First-principles data

Crystal	Symmetry	Case	Method	Electron affinity [eV]
Ca₂ZrSi₄O₁₂	P2₁/m	(0 0 1) surface plane, terminated by O over 2 O, from the bulk band edges	DFT-HSE06	1.13
Na6Be8O11	P-1	(100) surface, ending in 2 Be over Be, from the bulk band edges	DFT-r2SCAN	0.90
BaYAuTeSe₂	Cmcm	(1 3 0) surface plane, terminated by Au over Ba, from the bulk band edges	r²SCAN+rVV10	2.70
ScGaO₃	P6₃cm	(21-30) surface plane, terminated by half a plane of O over 0.5 Ga (out of ScGaO), half a plane of O, ScGa₀.₅O₂ (out of ScGaO₃) and ScGaO₃, from the bulk band edges	DFT-r2SCAN	2.73